Computed values

Task: estimate the DFT (r2SCAN) result for Si at the Σ5 (001) twist grain boundary in fcc Rh (one solute atom per 0.72 nm²) (remark: not checked against measurements).
Answer: E_seg^FS (substitutional site in bulk Rh → as-cleaved surface site, negative = bound) -0.53 eV

Q: What does DFT (r2SCAN) give for Co at the Rh/TiN coincidence phase boundary with (111) planes facing each other and Ti-terminated TiN (1 solute per 1.00 nm², 16:13 surface unit cell match, twist angle 13.9°, TiN strain -0.4% and -0.4%) (remark: not checked against measurements; an idealized interface, with no sites tried inside the TiN; the conductor would break within itself first)?
A: The free-surface segregation energy of a solute from a substitutional site in bulk Rh to the Rh fracture surface (negative if bound) is -0.23 eV.